Relaxed structures from a DFT study of the reaction Si-O + H2 → Si-H + H-O of one molecule with one Si-O bond in amorphous La2Si2O7

They can include metastable forms, forms that only their symmetry keeps from distorting, and reference structures, such as a clean host or a free molecule. Many lattices were held, and may come from another functional. Learned potentials proposed many of the starting structures, and made any amorphous part.

A cell of the film after the reaction (2 H, 20 La, 70 O and 20 Si atoms), relaxed in r2SCAN+rVV10:
112
Lattice="11.8269 -0.1896 -0.4347 -0.1991 11.0832 0.3887 -0.4164 0.3654 11.9932" pbc="T T T"
La 5.875 4.254 0.078
O 10.543 5.74 0.505
O 3.506 3.709 0.731
O 0.672 3.916 0.804
O 4.895 6.293 0.936
La 7.59 10.039 1.232
La 11.343 1.117 1.305
O 6.492 2.482 1.615
Si 2.137 3.818 1.594
O 8.673 0.926 1.711
O 9.736 8.279 1.732
La 4.198 1.413 1.804
O 1.003 11.001 2.085
La 8.781 5.952 2.17
O 1.148 8.413 2.217
O 1.974 2.329 2.259
O 6.474 5.182 2.403
O 6.923 7.631 2.352
O 4.483 8.032 2.44
Si 7.838 2.097 2.471
Si 5.51 6.647 2.466
O 8.972 3.375 2.611
O 5.739 10.497 2.673
O 2.073 4.907 2.806
O 3.209 10.203 2.942
Si 1.579 9.812 2.953
H 7.355 8.177 3.118
Si 9.859 8.922 3.237
Si 4.628 9.415 3.199
O 10.58 10.381 3.219
O 11.434 2.412 3.275
O 10.786 5.078 3.396
Si 10.323 3.518 3.625
O 8.276 9.243 3.614
O 4.28 2.462 3.82
H 4.877 6.207 3.752
La 0.963 6.737 3.804
O 7.384 1.791 4.001
O 10.681 7.937 4.253
La 2.114 3.017 4.579
La 5.851 4.013 4.589
O 1.319 9.659 4.561
O 8.344 6.316 4.739
O 4.909 9.238 4.773
O 9.899 3.465 5.171
La 6.901 10.585 5.167
O 3.66 4.552 5.58
O 2.682 7.119 5.6
La 11.143 10.239 5.609
O 1.11 5.117 5.828
La 10.435 5.612 6.048
O 6.075 6.058 6.11
Si 7.528 6.801 6.06
Si 2.624 5.624 6.23
La 3.055 9.424 6.245
O 8.995 10.872 6.187
O 7.206 8.384 6.433
O 7.369 3.52 6.552
La 9.281 1.909 6.828
O 2.317 2.212 6.799
O 4.483 11.195 6.817
O -0.185 1.393 6.998
O 8.51 6.333 7.336
O 7.074 0.354 7.361
O 10.501 8.894 7.409
Si 1.322 1.128 7.512
O 1.441 10.66 7.479
Si 5.537 0.777 7.578
O 5.34 2.443 7.674
O 3.009 5.619 7.834
O 10.386 3.943 7.947
Si 6.63 3.453 7.96
La 5.135 6.932 8.072
La 8.38 9.487 8.295
O -0.104 6.836 8.368
O 3.354 8.527 8.472
Si 11.124 8 8.593
O 9.674 0.333 8.734
La 3.093 3.31 8.722
O 6.183 4.785 8.745
O 7.708 2.654 8.979
O 4.95 0.418 9.107
O 1.811 1.275 9.069
Si 11.376 3.703 9.202
O 6.944 7.747 9.401
O 1.095 4.341 9.538
La 8.49 5.652 9.619
O 11.314 2.167 9.739
O 9.896 7.735 9.662
La 1.854 6.724 9.762
O 0.481 8.891 9.919
La 2.543 10.196 9.995
Si 10.335 0.903 10.064
O 10.621 4.65 10.366
O 4.318 6.42 10.449
O 4.652 2.773 10.471
Si 5.059 1.214 10.581
Si 7.781 2.379 10.618
O 6.667 1.202 11.001
O 9.18 1.661 11.013
Si 6.993 8.055 11.008
O 7.613 3.824 11.266
O 8.015 9.271 11.272
O 2.852 8.363 11.434
O 5.517 8.62 11.51
O 10.768 10.93 11.474
O 4.114 0.385 11.551
Si 4.227 7.588 11.615
Si 11.306 5.365 11.699
O 7.322 6.612 11.688
O 0.506 6.707 11.714
La 10.92 8.584 11.839
